Computed values

| compound | space group | method | remark | result |
|---|---|---|---|---|
| tetragonal Mn3Al4Si2 | I4/mmm | r2SCAN meta-GGA | the magnetic order is undecided | total magnetic moment per atom 0.26 μB per atom |
| Y4AsP2 | P4/mmm | DFT (PBE) | - | atomic volume 25.8 Å³/atom |